DFT results

| Crystal | Symmetry | Method | Remark | Result |
|---|---|---|---|---|
| LaIrIn3 | No. 107 | r2SCAN | doubtful: it relaxed to a cell whose proportions differ from the given one's by over 8%; without LO-TO splitting | highest zone-center phonon 197 cm⁻¹ |
| AgNiSn | No. 129 | MS-B86bl | doubtful: it includes the strain energy of another functional's geometry | formation energy -0.04 eV per atom |